First-principles data

## gaseous Hf(NEt2)4, name: tetrakis(diethylamido)hafnium
ωB97M-V//ωB97X-D3(BJ) results
remark: not checked against measurements
IE_v: 7.21 eV
adiabatic ionization energy: 6.76 eV

## the aqueous cleavage of the Si-N bond of Si(OH)2-NH in the ring Si(OH)2NH(SiH2NH)3 (a cluster model of silicon nitride) by HF with H3O⁺, 3 further explicit waters, etchant at 1 mol/L, its parts already together, associative path
r2SCAN-D4/SMD//B3LYP-D4 results
remark: this method missed its lab check
free energy of the pre-reaction complex with respect to the isolated reactants at 25 °C: 9.1 kJ mol⁻¹
Gibbs free energy difference ΔG at 25 °C of transition state 1 (Si-F formation accompanied by H transfer) with respect to the sum of the isolated reactants: 25.8 kJ mol⁻¹
Gibbs free energy of the intermediate (adduct) relative to the separated reactants at 25 °C: -7.3 kJ mol⁻¹
G(TS2) − G(separated reactants) for the Si–N bond-breaking step at 25 °C: 1.0 kJ mol⁻¹
relative Gibbs energy of the post-reaction complex (25 °C, separated reactants as zero): -69.4 kJ mol⁻¹

## gaseous Hf(Si(OH)3)CpCl2
ωB97X-D3(BJ) results
molecular dipole moment: 2.42 D

## the gas-phase oxidative addition RhCp(CO) + Si2H6 → Rh(SiH3)2Cp(CO)
r2SCAN-D4//ωB97X-D3(BJ) results
remark: the same calculation in ωB97M-V missed its lab check on transition metals' reaction enthalpies
ΔH$_{r}$(T = 298 K): -273.5 kJ mol⁻¹

## gaseous RhF, name: rhodium monofluoride
ωB97M-V//ωB97X-D3(BJ) results
Rh 4d AO contribution to the ionized MO (vertical ionization): 87 %
F 2p AO contribution to the ionized MO (vertical ionization): 11 %
root-mean-square orbital radius r$_{rms}$ of the electron removed by vertical ionization: 1.1 Å

## amorphous In-Ga-Zn oxide (In:Ga:Zn = 2:1:3), In atom (bonded to 5 O; 2.84 Å from the defect) at interstitial H (charge -1; as a hydroxyl; nearest metals In at 2.5 Å, Zn at 2.7 Å, In at 2.8 Å, In at 2.8 Å and In at 3.1 Å)
LAK on r2SCAN geometries results
remark: such values missed their lab check, which had only other elements; a learned potential made the glass; it may ionize in a larger cell; metals trap two of the electrons, and in HSE06 such forms are almost never as stable as charge +1; includes a lasting rearrangement of the glass
C_Q (e²qQ/h) of ¹¹⁵In: 135 MHz

## H-terminated Ge(110) except at the reaction site, reaction SnH4(g) → SnH3* + H* (dissociative adsorption) at two bonded surface atoms (bare Ge and bare Ge), 1.36 nm² supercell
HSE06-D3(BJ)//r2SCAN+rVV10 with a ωB97M-V cluster correction results
remark: r2SCAN+rVV10 missed its lab check on barriers
energy barrier measured from the adsorbed state: 0.45 eV
ΔE$_{TS}$ with reactants at infinite separation as reference: -0.08 eV
activation energy of the reverse reaction: 2.04 eV
overall kinetic barrier (largest cumulative energy climb between any state and a later one): 0.45 eV

## an O vacancy holding two H in amorphous In-Zn oxide (In:Zn = 1:2), 7 sampled sites that can trap electrons, Fermi level at the conduction band minimum
HSE06 (relaxed in HSE06) results
remark: a learned potential made the glass; not checked against measurements
fraction of sites where charge state +2 has the lowest formation energy: 100 %

## gas-phase dissociative electron attachment e⁻ + ZnMe(NC4H8) → Zn(NC4H8)⁻ + CH3, ligand: pyrrolidino
PBE0-D3(BJ)//ωB97X-D3(BJ) results
remark: not checked against measurements
reaction threshold energy from thermochemistry at 0 K: 1.78 eV

## amorphous Al$_{2}$O$_{3}$ with 7.2 OH per nm², carrying the product of O-H* + MoOCl$_{4}$ → O-MoOCl$_{3}$* + HCl, reaction MoOCl3* + H2 → MoHCl3(OH)*, surface cell area 1.11 nm²
r2SCAN+rVV10 results
remark: one patch of a glass that a learned potential made; the slab has a lower form
d$_{TS}$(H–O) of the bond formed in the reaction: 1.15 Å
d$_{TS}$(Mo–H) of the bond formed in the reaction: 1.87 Å
H-H distance at the transition state, for a bond that the reaction breaks: 1.22 Å
lower limit on the imaginary-mode wavenumber at the TS: 1342 cm⁻¹

## hydrogenated amorphous silicon carbon nitride (SiCN:H) with 39 at.% H (model composition Si$_{36}$N$_{22}$C$_{28}$H$_{54}$), reaction Si-C + NH3 → Si-NH2 + H-C of one molecule with one Si-C bond, a single typical 1.85 Å bond between the attacked Si (bound to 1 N, 3 C) and the leaving C (bound to 1 H, 3 Si, angles to the bond 104°, 111°, 116°)
r2SCAN+rVV10 results
remark: the glass is a bond-switching model; other bonds change too
ZPE correction to the reaction energy (from the gas-phase molecule and pristine glass): 0.15 eV

## O vacancy occupied by two H in amorphous In-Zn oxide with In:Zn = 1:5, average over sites
HISS results
remark: a learned potential made the glass; not checked against measurements; in r2SCAN it would probably ionise first at some sites
lowest barrier for a single H hop between metal atoms, charge state 0: 1.10 eV

## SiH3(NMe2) adsorbed on bare NiSi(010), in the setting Pnma, whose b is the shortest axis, molecular adsorption, coverage 0.89 nm⁻²
r2SCAN+rVV10 results
remark: the thin slab distorts; the surface is metastable, as it has a lower form
E$_{def}$,surf: 0.48 eV
adsorbate strain energy (distortion/interaction analysis): 1.88 eV
E$_{int}$ between the deformed adsorbate and surface: -4.62 eV
dispersion component of the adsorption energy from the nonlocal correlation functional: -0.51 eV

## Si–N bond-breaking reaction between HF$_{2}$⁻ and a cluster mimicking silicon nitride (Si(NH$_{2}$)$_{2}$F-NH$_{2}$) under aqueous conditions, associative pathway, 3 additional explicit waters, etchant concentration 1 mol/L
ωB97M-V/SMD//B3LYP-D4 results
remark: this method missed its lab check
electronic energy of the entrance-channel complex relative to the separated-reactant asymptote: -42.3 kJ mol⁻¹
ΔE$_{elec}$ of TS1 (Si-F formation) vs. separated reactants: -28.3 kJ mol⁻¹
electronic energy of intermediate 1 (adduct) referenced to the infinitely separated reactants: -109.7 kJ mol⁻¹
electronic energy change on forming the second intermediate (an adduct) from the isolated reactants: -109.5 kJ mol⁻¹
ΔE(TS2, Si–N cleavage) relative to separated reactants: -64.4 kJ mol⁻¹
electronic energy of the post-reactive complex measured from the reactants at infinite separation: -151.7 kJ mol⁻¹

## hcp rhenium in P6$_{3}$/mmc, hexagonal, monocrystalline with (11$\bar{2}$0) top facet, current flow along [0001], zero surface specularity
PBEsol + a Boltzmann size-effect model results
remark: the lattice has imaginary phonons at 295 K in one or more functionals
electrical resistivity as a 5 nm thin film at 295 K: 14.0 micro-ohm cm
electrical resistivity as a 10 nm thin film at 295 K: 11.8 micro-ohm cm
electrical resistivity as a 20 nm thin film at 295 K: 10.6 micro-ohm cm

## SiMe3(OH) adsorbed on amorphous SiO2 with 4.1 OH per nm², coverage 0.69 per nm², intact
RPBE-D3//r2SCAN+rVV10 results
remark: the same calculation in r2SCAN+rVV10 missed its lab check; one small patch, and a learned potential made the glass; the surface is metastable, as it has a lower form
adsorption energy, negative when adsorption is favourable: -1.07 eV

## amorphous In-Zn oxide (In:Zn = 1:1), In atom (neighbours O at 2.10, 2.15, 2.15, 2.16, 2.28 and 2.31 Å; nearest metal Zn at 2.99 Å; 3.07 Å from the defect) at interstitial H (charge 0; as H on metal; nearest metals Zn at 1.7 Å, Zn at 1.8 Å, In at 3.0 Å, In at 3.1 Å and Zn at 3.2 Å)
LAK on r2SCAN geometries results
remark: a learned potential made the glass; the structure isn't a minimum in HSE06; this form is never the stable one in HSE06
integrated s spin density within the atom's PAW sphere: -0.002 electrons
p-electron spin moment of the atom within its PAW sphere: -0.002 electrons
d-orbital spin population in the atom's PAW sphere: 0.000 electrons

## Ga$_{2}$O$_{3}$ (amorphous), O atom (neighbours Ga at 1.84 Å (which has 4 O), Ga at 1.85 Å (4 O), Ga at 1.88 Å (4 O); 3.72 Å from the defect) at an O vacancy holding one H (charge +1; as H on metal; the missing O was bonded to 3 Ga; nearest metals Ga at 1.7 Å, Ga at 1.9 Å, Ga at 2.1 Å, Ga at 3.3 Å and Ga at 3.4 Å)
LAK on r2SCAN geometries results
remark: such values missed their lab check; a learned potential made the glass
C_Q (e²qQ/h) of ¹⁷O: 6.01 MHz
EFG asymmetry parameter η: 0.26

## NH$_{3}$* dissociation to NH$_{2}$* + H* on F/Mo(110) with 10.7 F atoms/nm², supercell area of 1.12 nm²
harmonic transition-state theory on optB88-vdW//rev-vdW-DF2 results
remark: the same calculation in rev-vdW-DF2 missed its lab check on clean surfaces' barriers; the layer has a lower arrangement that the search missed; the barrier may be too high, as the path starts above the reactants' lowest state; any barrier to entering the layer is left out
log10 of the unblocked reaction probability per gas-surface encounter at 300 °C (no blocking by the layer): -0.5

## β-Si3N4(0001) with 6.0 OH and 6.0 NH per nm², reaction N-H* + Hf(NMe2)4 → N-Hf(NMe2)3* + HNMe2 (Hf(NMe2)4 = tetrakis(dimethylamido)hafnium) at a full inhibitor layer of (dimethylamino)trimethylsilane (bound by SiMe3(NMe2) + H* → SiC3H9* + C2H7N; 2.0 per nm²), 1.50 nm² cell, gas at 10 Pa
transition-state theory on optB88-vdW//r2SCAN+rVV10 results
remark: not checked against measurements; from a constrained structure, not a true saddle; the slab has a lower form; with estimated vibrations
log10 of the first-order rate constant for reaction of the adsorbed species, in s⁻¹, at 250 °C: -44.7

## intermetallic BaPtSn$_{3}$ in I4mm, tetragonal, r2SCAN-relaxed structure
r2SCAN + Boltzmann transport with a constant mean free path results
remark: not checked against measurements
orbital contribution to the transverse MR ratio (3-axis avg., B·λ = 100 T·nm): 2.0 %
orbital contribution to the transverse MR ratio (3-axis avg., B·λ = 1000 T·nm): 50 %
orbital contribution to the longitudinal magnetoresistance at Bλ = 100 T nm, averaged over x, y and z: 1.0 %
orbital contribution to the longitudinal magnetoresistance at Bλ = 1000 T nm, averaged over x, y and z: 17 %

## LaRe2Si2 in Imma, r2SCAN structure, axes a < b < c
HSE06 hybrid DFT results
ballistic-limit conductance per cross-sectional area, current crossing the (001) plane: 0.0839 ×10¹⁵ S/m²
ballistic-limit conductance per cross-sectional area, current crossing the (100) plane: 0.297 ×10¹⁵ S/m²
ballistic-limit conductance per cross-sectional area, current crossing the (010) plane: 0.239 ×10¹⁵ S/m²
ballistic-limit conductance per cross-sectional area, current crossing the (110) plane: 0.271 ×10¹⁵ S/m²
ballistic-limit conductance per cross-sectional area, current crossing the (101) plane: 0.293 ×10¹⁵ S/m²
ballistic-limit conductance per cross-sectional area, current crossing the (011) plane: 0.234 ×10¹⁵ S/m²

## lanthanum disilicide in I4$_{1}$/amd, tetragonal, lanthanum self-interstitial
r2SCAN + dilute-defect thermodynamics results
remark: not checked against measurements; may not be converged with the cell's size
effective E$_{f}$ of the defect in stoichiometric material at low T: 7.37 eV

## the reaction CpH* → (Cp)* + H* on Ru/Si-terminated CsCl-type RuSi(110)
harmonic transition-state theory on optB88-vdW//rev-vdW-DF2 results
remark: the same calculation in rev-vdW-DF2 missed its lab check on barriers
log10 of the forward rate constant in s⁻¹ at 200 °C: 4.2
log10 of the forward rate constant in s⁻¹ at 300 °C: 5.9
log10 of the forward rate constant in s⁻¹ at 400 °C: 7.1
log10 k$_{b}$ (s⁻¹ per site, unit coverages) at 300 °C: 7.1
log10 of the reaction probability per gas-surface collision at 300 °C: -1.6

## the gas-phase reaction Te(NEt2)2 → Te(NHEt)(NEt2) + C2H4
PBE0-D3(BJ) results
remark: not checked against measurements
one-step activation enthalpy at 298 K: 247.7 kJ mol⁻¹
ΔS^‡ for one step at 298 K, 1 bar: -5 J/(mol K)

## titanium diboride in P6/mmm, hexagonal, solute Al atoms, rich limits from the elemental reference phases or the onset of spontaneous vacancy formation, neglecting secondary compound phases
PBEsol on r2SCAN geometries results
remark: the same calculation in r2SCAN missed its lab check; may not be converged with the cell's size; this route is in doubt
equilibrium activation energy Q for diffusion via Ti vacancies in the Ti-rich limit, measured from its lowest-energy site: 11.72 eV
activation energy for Ti-vacancy-mediated diffusion at equilibrium under B-rich conditions, referenced to the most stable site: 7.93 eV

## InGaZnO$_{4}$ (amorphous), O atom (bonded to 2 In and 2 Ga; 2.80 Å from the defect) at an O vacancy holding one H (charge -1; as H on metal; the missing O was bonded to 2 Ga and 1 Zn; nearest metals In at 2.0 Å, In at 2.1 Å, In at 2.4 Å, Ga at 2.8 Å and Ga at 3.5 Å)
r2SCAN meta-GGA results
remark: not checked against measurements; a learned potential made the glass; it may ionize in a larger cell; metals trap two of the electrons, and in HSE06 such forms are almost never as stable as charge +1; without the cell's charged background, about 0.2 eV higher per unit of positive charge; with the core hole its sign may differ
initial-state O 1s core-level binding energy shift relative to the O average in the defect-free film: 0.41 eV
initial-state O 1s core-level binding energy shift relative to the same atom in the defect-free structure: 0.18 eV

## gaseous Al(NH2), name: amidoaluminium
ωB97M-V//ωB97X-D3(BJ) results
IE_v: 8.55 eV

## TaB2 in P6/mmm, H migration by the interstitial mechanism, no tunneling, in the fastest direction, within the (001) plane, under 1 bar of H2, as if the solution stayed dilute and no compound formed
PBEsol + harmonic transition-state theory on rescaled r2SCAN geometries and vibrations results
remark: not checked against measurements; the real crystal is probably full of vacancies, unlike this ideal one
log₁₀[Φ/(atoms m⁻¹ s⁻¹)] at 100 °C: -20.2
log₁₀[Φ/(atoms m⁻¹ s⁻¹)] at 400 °C: -2.8
log₁₀[Φ/(atoms m⁻¹ s⁻¹)] at 800 °C: 5.3

## diamond cubic silicon, substitutional tungsten impurity, 1×10^20 uncharged defects per cm³, each with 2 unpaired electrons
PBEsol (partly with r2SCAN force constants) + T-matrix and Boltzmann transport results
remark: the same calculation in r2SCAN missed its lab check; leaves out scattering by the defect's spin or reorientation; from a small supercell, whose images affect the defect strongly
κ$_{L}$ at 200 K: 60.5 W m⁻¹ K⁻¹
κ$_{L}$ at 400 K: 37.4 W m⁻¹ K⁻¹
κ$_{L}$ at 600 K: 27.6 W m⁻¹ K⁻¹

## gaseous MoCl(CO), name: carbonylchloromolybdenum
ωB97M-V//ωB97X-D3(BJ) results
remark: an electronic state is unsure
E(anion//anion) − E(anion//neutral): -0.15 eV

## boron-doped wurtzite GaN (16.7% of cation sites), (0001) film, +3% biaxial strain, Ga$_{40}$B$_{8}$N$_{48}$ SQS cell, homogeneous polarization switching via the h-BN-like structure
r2SCAN meta-GGA results
remark: the same calculation in r2SCAN+rVV10 missed its lab check; real films switch at far lower fields
intrinsic coercive field from the maximum slope of the switching path, forward: 34.8 MV/cm
backward intrinsic coercive field (maximum-slope estimate from the switching path): 34.4 MV/cm